With r²SCAN+rVV10, we obtain for a gain peak (mostly the C-O stretch of O bonded to C and Hf) in the infrared difference spectrum (after less before, reacting groups only, field normal to the surface, 20 cm-1 line width) of the step O-HfCl3* + iPrOH → O-HfCl2(OiPr)* + HCl (earlier: HfCl4 binds at O-H and loses Cl as HCl) on α-cristobalite SiO2(101) with 4.9 single silanols per nm² (1.6 nm² cell) (remark: such values missed their lab check in r2SCAN+rVV10; the product may have lower forms) an ω_harm of 1158 cm-1.
Calculations on the band of the Si-H stretch of SiH bonded to three Si (the highest in wavenumber of 3 such; one mode per cell) at the reacting site after the step Si-H* + Ir(acac)3 → Si-Ir(acac)2* + Hacac on H-saturated Si(100)-2×1 (two H per dimer, one on each Si) (computational cell 1.2 nm² in area) with r²SCAN+rVV10 (remark: the product may have lower forms) yield an ω_harm of 2262 cm-1, an anharmonic vibrational frequency in the Morse approximation of 2191 cm-1 and a harmonic frequency of the deuterated isotopologue (D replacing H) of 1625 cm-1.